When TaP2 (P-1) is calculated with PET-OMAD-S (machine-learned potential), the bulk modulus is 161 GPa.
We ran DFT-r2SCAN on NaPbSeCl (R3m) and found that its density is 5.239 g/cm³, its mean distance to the nearest neighbour is 2.855 Å, its lattice constant a is 4.207 Å, its lattice constant c is 21.38 Å and its mean distance from the Pb site to its 6 nearest neighbours is 3.094 Å.
When Mg3NBi (Pm-3m) is calculated with DFT-PBEsol, the volume is 16.9 Å³ per atom.
When WZrO4 (Cmmm) is calculated with DFT-HSE06, the calculated band gap is 0.00 eV.
When zinc-blende GaAs is calculated with DFT-HSE06, the calculated band gap is 1.35 eV. In the lab, it shows a band gap of 1.42 eV (zincblende, 298 K).
When BiMgTlBr6 (P312) is calculated with DFT (LDA), the hole mass (harmonic mean over directions) is 2.106 m_e, the shear modulus (Hill average) is 6.58 GPa, the Young's modulus (Hill average) is 17.97 GPa, the elastic constant C11 is 39.67 GPa and the elastic constant C12 is 25.65 GPa.
We ran DFT-PBEsol on AgLi (R-3m) and found that its resistivity at 300 K is 5.5 μΩ cm.
When ZnNiAuHf (F-43m) is calculated with DFT-PBEsol, the lowest optical phonon at the zone centre (negative if imaginary) is 87.63 cm⁻¹.
When V2S5 (P2_1/m) is calculated with r²SCAN+D3(BJ), the volume is 20.1 Å³ per atom.
When ordered In0.25Al0.75N (P3m1) (+2% axial strain in the [0001] direction) is calculated with r²SCANh, the calculated smallest direct gap is 2.296 eV.
When CaAgBiO4 (I-4) is calculated with DFT-PBEsol (remark: doubtful: the cell is unstable against strain in DFT), the elastic constant C11 is 31.80 GPa, the elastic constant C12 is 35.75 GPa, the elastic constant C13 is 47.57 GPa, the elastic constant C33 is 72.86 GPa and the elastic constant C44 is 5.86 GPa.
When Cu3In2Ge (P6/mmm) is calculated with MACE-MPA-0 (machine-learned potential), the shear modulus (Hill average) is 23.87 GPa, the Young's modulus (Hill average) is 64.90 GPa, the elastic constant C11 is 119.5 GPa, the elastic constant C12 is 69.01 GPa, the elastic constant C13 is 54.12 GPa and the elastic constant C33 is 103.0 GPa.
We ran DFT-PBEsol on BiAl4AsSb2 (R3m) and found that its calculated band gap is 0.00 eV.
When Ga2Mg2Ca (I4/mmm) is calculated with HSE12s (remark: without LO-TO splitting), the highest zone-center phonon frequency is 263 cm⁻¹.
We ran Stillinger-Weber (force field) on Hg5CdS4Te2 (P3m1) (+3% [11-20] uniaxial strain, lateral dimensions fixed) and found that its energy relative to the unstrained cell is 5.853 meV/atom and its uniaxial stress, positive in tension is 2.268 GPa.
We ran evGW@r²SCAN on HfPt2Se5Te (Cm) and found that its calculated band gap is 1.31 eV.
We ran PBEsol+D3 on antiperovskite Sr3SnO (Pm-3m) (+1.6% uniaxial strain along [001]) (remark: without LO-TO splitting) and found that its highest zone-center phonon frequency is 276 cm⁻¹.
When Fe2Pt5Ni (I4/mmm) is calculated with r²SCAN+rVV10, the density of states within about 0.2 eV of the Fermi level is 0.638 states/eV per atom, the spin polarisation near the Fermi level is -38.59 % and the largest spin moment on one atom is 3.525 μB.
When Mo2Cr3Fe (R-3m) (at 4 GPa) is calculated with MS-B86bl, the volume is 12.3 Å³ per atom.
We ran DFT-HSE06 on Al2NiMo (Fm-3m) (biaxially strained by +1% in the (001) plane) (remark: doubtful) and found that its energy relative to the unstrained cell is 2.123 meV/atom.
When RuMoZr (I4mm) (with the lattice vectors of ZrTaRu) is calculated with DFT-HSE06, the density of states within about 0.2 eV of the Fermi level is 0.712 states/eV per atom and the mean Fermi velocity is 3.695 10⁵ m/s.
We ran DFT-r2SCAN on TaTiSi4 (C2/m) and found that its density of states within about 0.2 eV of the Fermi level is 0.453 states/eV per atom, its Drude plasma energy (mean over directions) is 5.473 eV and its resistivity times mean free path, ρλ (mean over directions) is 10.88 10⁻¹⁶ Ω m².
When BaScPt2Zn (I-4m2) is calculated with DFT (LDA) (remark: doubtful: it includes the strain energy of another functional's geometry), the formation energy is -0.78 eV per atom.
We ran DFT-r2SCAN on ZnCN2 (R-3m) and found that its mean electron effective mass is 0.67 electron masses.